DFT results

[PET-OMat-S (machine-learned potential)] FeNbTi2V2 [C2/m], (100)-plane biaxial strain: -4.5%, cell clamped out of plane: lowest zone-centre optic mode frequency (negative when imaginary) = 120.1 1/cm